First-principles data

formula; space group; system; method; result
AcNiC2; P4/nmm; -; r2SCAN meta-GGA; heat of formation 0.02 eV/atom
Y4AlSe3; Pm-3m; -; r2SCAN meta-GGA; "elastic shear modulus 45 GPa; modulus of elasticity in tension 112 GPa"
Mg7Fe2O9; Fm-3m; -; r²SCAN+U; "elastic shear modulus 111 GPa; modulus of elasticity in tension 273 GPa"
Zn2Ga2O5; P63/mmc; (10-10) surface; r2SCAN meta-GGA; valence band maximum below the vacuum level 6.23 eV